DFT results

compound  space group  case  theory  remark  result
SrTiO₃/SrSnO₃ superlattice (perovskite structure, (001) orientation)  -  1:1 cation layers per repeat, no external stress  DFT-PBEsol  not checked against measurements  energy relative to 0.5 perovskite SrTiO3 + 0.5 perovskite SrSnO3 34.6 meV per formula unit
aqueous conversion of [In(C3H5O3)(H2O)4]²⁺ (octahedral, singlet, ligand bound by 1 alcohol OH and 1 carboxyl O, protonated at coordinated alcohol O) to [In(C3H5O3)(H2O)6]²⁺ (capped trigonal prismatic, singlet, ligand bound by 1 carboxyl O, protonated at alcohol O)  -  balanced by liquid water; ligand, in any protonation state: L-lactate  LC-ωPBE-D3(BJ)/SMD//B3LYP-D4 with no outer waters  not checked against measurements  standard Gibbs energy change at 25 °C 43.8 kJ/mol
reaction CH₂CHCHCHO* + O* → CH₂CHCHCO* + OH* on the Rh(211) surface  -  -  optB88-vdW//rev-vdW-DF2  the same calculation in rev-vdW-DF2 missed its lab check  activation barrier from the separately adsorbed reactants 1.57 eV
gas-phase reaction Ru(C2H5)Cp(CO) + cyclo[NHSiH2NHSiH2] → RuH(cyclo[NSiH2NHSiH2])(C2H5)Cp(CO)  -  second reactant: a molecular model of a silazane ring of two Si; surface modeled: silicon nitride  PW6B95-D3(BJ)//ωB97X-D3(BJ)  not checked against measurements; a structure keeps a stray imaginary mode  activation enthalpy at 298 K (from separated reactants, singlet path) 78.7 kJ/mol
one molybdenum atom replacing a host atom 4.0 Å beneath the (0001) face of ferromagnetic cobalt  -  -  BEEF-vdW on rescaled rev-vdW-DF2 geometries  the same calculation in rev-vdW-DF2 missed its lab check on pure metals  substitution energy (Mo taken from solid Mo, Co returned to ferromagnetic solid Co) 0.79 eV
one Bi atom on suspended single-layer 1H-WSe₂ with a vacancy cluster of one W plus its six nearest-neighbour Se atoms  -  landing site, 74 atoms in the sheet supercell  r2SCAN+rVV10  -  highest filled level relative to the vacuum (on the atom's side) -5.30 eV; lowest empty level relative to the vacuum (on the atom's side) -5.13 eV
molybdenum silicide (MoSi₂)  I4/mmm  Mo-site Sc at a (110) planar stacking fault (SF), R = 1/4[1-11]  DFT-r2SCAN  -  Bader charge of Sc (on the site nearest the fault plane) 1.29 e; distance from Sc to its nearest atom (on the site nearest the fault plane) 2.577 Å; Bader charge of Sc (far from the fault) 1.31 e; distance from Sc to its nearest atom (far from the fault) 2.618 Å; relaxation volume (far from the fault) 6.8 Å³
CaNi2Ge2  I4/mmm  (100) top surface, current along [010], single crystal with fully diffuse surfaces  r2SCAN + a Boltzmann size-effect model  not checked against measurements; its bulk resistivity comes from a calculation that missed its lab check  square-wire resistivity at 295 K (5 nm wide) 36.9 μΩ cm; square-wire resistivity at 295 K (10 nm wide) 28.1 μΩ cm; square-wire resistivity at 295 K (20 nm wide) 23.6 μΩ cm
SiOCH model surface of methylated a-SiO₂ (2.8 Si-CH₃/nm², 1.4 OH/nm²)  -  reaction Ru(tmm)(CO)3 → Ru(tmm)(CO)2* + CO (Ru(tmm)(CO)3 = tricarbonyl(trimethylenemethane)ruthenium) at a full inhibitor layer of butylphosphonic acid (bound by BuPO3H2 + OH* → PC4H10O3* + H2O; 0.7 per nm²), supercell area 1.45 nm², p_gas = 10 Pa  transition-state theory on r2SCAN+rVV10  not checked against measurements; one patch of a glass that a learned potential made; the slab may have a lower form; with estimated vibrations  Arrhenius activation energy of the reaction from the adsorbed state (250 °C) 1.88 eV; log10 of the prefactor of the reaction from the adsorbed state in s⁻¹ (250 °C) 13.1; log10 of the rate constant of the reaction from the adsorbed state in s⁻¹ (250 °C) -5.0; log10 of the reverse rate constant in s⁻¹ (250 °C) 11.9; Arrhenius activation energy of desorption of the gaseous product (250 °C) 0.14 eV; log10 of the prefactor of desorption of the gaseous product in s⁻¹ (250 °C) 14.0
gaseous RuHF  -  name: fluorohydridoruthenium  ωB97M-V//ωB97X-D3(BJ)  not checked against measurements  anion vertical detachment energy 2.06 eV
diamond cubic Si  -  germanium-vacancy complex (Ge_Si–V_Si), spin-polarized, total moment 0 μB at charge state 0 and 1 μB at charge state -1, not the lowest-energy structure but a metastable one at charge state -1  DFT-r2SCAN  the spin is unsure; the carrier changes its orbital on the way; from an extrapolated curve; such barriers missed their lab check, and real ones can be far lower  classical capture barrier from the configuration-coordinate curves (electron capture at charge 0) 0.02 eV
4H-SiC  P63mc  Re on Si's site, on the quasi-cubic site of Si, net spin 2 μB at charge +1 and 1 μB at charge 0  DFT-r2SCAN  this method missed its lab check  transition level above valence band (+1/0) 1.68 eV; transition level below conduction band (+1/0) 0.92 eV
Mo(cyclo[CCHCHCHCH])Cp adsorbed on Mo(110)  -  -  optB88-vdW//rev-vdW-DF2  the same calculation in rev-vdW-DF2 missed its lab check  formation energy (against Mo(s), CH4(g) and H2(g)) 8.43 eV
O-covered Ir(111) (0.25 ML, fcc sites, 2×2)  -  C atom (bonded to 3 H and N; C-N 1.45 Å; one of 4 alike) of intact adsorbed HfCp(NMe2)3, surface coverage 0.98 nm⁻²  r2SCAN ΔSCF on r2SCAN+rVV10 geometries  not checked against measurements; the hole is probably overscreened in this small cell; a charge-transfer final state, so the main line may lie higher  core-level C 1s binding-energy shift (relative to C bonded to 3 H and N in gaseous HfCp(NMe2)3, after adding the adsorbate-free surface's work function) 0.46 eV; final-state (screening) part of the C 1s shift (relative to C bonded to 3 H and N in gaseous HfCp(NMe2)3, after adding the adsorbate-free surface's work function) -1.19 eV
amorphous indium gallium oxide (2:1 In:Ga) with one O replaced by F  -  O position, pre-defect bond distances (Å): 1.85 (Ga), 2.17 (In), 2.18 (In), 2.23 (Ga)  DFT-HSE06  a learned potential made the glass; not checked against measurements; one site in one model  reaction energy of filling the O vacancy (negative if favourable) (from ½F2, charge 0 when empty and +1 when filled, Fermi level at the conduction band minimum) -4.46 eV; reaction energy of filling the O vacancy (negative if favourable) (from ½F2, charge +2 when empty and +1 when filled, Fermi level at the conduction band minimum) -3.78 eV
tungsten carbide (WC)  P-6m2  tungsten-site molybdenum (Mo_W), chemical potentials bounded by the elemental phases or spontaneous vacancy formation, competing compounds not considered  PBEsol on r2SCAN geometries  not checked against measurements  solution energy (W-rich, Mo from bulk Mo) 0.04 eV; solution energy (C-rich, Mo from bulk Mo) -0.45 eV